DFT results

* slab model of the orthorhombic Pca21 ZrO2 (100) surface (free-standing, 6 cation layers), polar axis c, 1×2 cell, bare, doped with 1 Hf for Zr per 51 Å² cell, dopants in the second cation layer: LDA on r2SCAN+rVV10 geometries (remark: the same calculation in r2SCAN+rVV10 missed its lab check; the doped film is only metastable; the doped film is only metastable with the dopants in the middle) segregation energy from the film's middle (negative if favorable) 0.018 eV per Hf
* a free-standing (101) film of 6 cation layers cut from anatase (I41/amd) TiO2, 2×1 cell, bare, doped with 2 Dy for Ti and 1 O vacancy per 39 Å² cell, dopants in the middle layers: r2SCAN+rVV10 (remark: not checked against measurements; the k-mesh can miss a band edge; 4f levels left out) ionisation energy (face with the higher vacuum level) 7.70 eV, ionisation energy (face with the lower vacuum level) 7.51 eV, electron affinity (face with the higher vacuum level) 4.88 eV, electron affinity (face with the lower vacuum level) 4.69 eV, calculated band gap (counting any surface states) 2.82 eV